DFT results

HSE06 run on GaAlNP [R3m], Mg_Ga center, 14.3% Mg finished: theoretical HOMO-LUMO energy gap ΔEHL = 0.000 eV
PBEsol run on MgCdGe2As4 [I-4], neutral Cd_i center, 32-atom cell finished: theoretical HOMO-LUMO energy gap ΔEHL = 0.000 eV
r2SCAN run on In2Ga3Sb5 [P1], neutral v_Sb center (site 2 of 5), 30-atom cell finished: theoretical HOMO-LUMO energy gap ΔEHL = 0.000 eV
LDA run on Cd3Hg2S3Se2 [R3m], I_S center (next to 4 Cd), 1 in 12 finished: theoretical HOMO-LUMO energy gap ΔEHL = 0.000 eV
LDA run on Mo2S3Se [P-3m1], P_S center (site 1 of 3), 1 in 18 finished: theoretical HOMO-LUMO energy gap ΔEHL = 0.000 eV
HSE06 run on Pb3GeSi3C5 [P3m1], neutral v_Pb center (site 1 of 3), 36-atom cell (remark: doubtful: the step to a band edge, which was taken from another method's bands, may not hold here) finished: theoretical HOMO-LUMO energy gap ΔEHL = 0.000 eV
revPBE run on B1 PbSe, neutral v_Se center, 32-atom cell finished: theoretical HOMO-LUMO energy gap ΔEHL = 0.000 eV
rev-vdW-DF2 run on TiSnS3Se [P3m1], Zr substituting for Ti (next to 3 S and 3 Se), 1 in 6 finished: theoretical HOMO-LUMO energy gap ΔEHL = 0.033 eV
revPBE run on CoAs2 [P-1] finished: theoretical HOMO-LUMO energy gap ΔEHL = 0.168 eV
revPBE run on NaSbTe2 [R-3m], neutral Te_Na center, 28-atom cell finished: theoretical HOMO-LUMO energy gap ΔEHL = 0.000 eV
RPBE run on 24R-SiC [R3m], As_C center (site 3 of 8), 12.5% As finished: theoretical HOMO-LUMO energy gap ΔEHL = 0.000 eV
r2SCAN run on In3Ga3As5Sb [P3m1], neutral v_Ga center (site 2 of 3), 36-atom cell (remark: doubtful: the moment doesn't fit the electron count, so bands are partly filled on this k-mesh) finished: theoretical HOMO-LUMO energy gap ΔEHL = 0.000 eV
HSE06@PBE run on LiInO2 [R-3m], N substituting for O, 1 in 14 finished: theoretical HOMO-LUMO energy gap ΔEHL = 1.792 eV, net μ_spin per cell = 1 μ_B, maximum local spin moment = 0.245 μ_B
PBEsol run on ScAlCS [Pmm2], neutral Sc vacancy, 32-atom cell finished: theoretical HOMO-LUMO energy gap ΔEHL = 0.000 eV
PBE run on BiSbTe3, neutral Sb_Te center (next to 4 Bi and 2 Sb) in a sheet, 20-atom cell finished: theoretical HOMO-LUMO energy gap ΔEHL = 0.000 eV
HSE06 run on 2H-MoSe2 [P63/mmc], neutral Se_Mo center, 24-atom cell finished: theoretical HOMO-LUMO energy gap ΔEHL = 0.000 eV